Computed values

gold dioxide (AuO₂) in No. 136 by r2SCAN meta-GGA => average volume per atom 11.9 Å³ per atom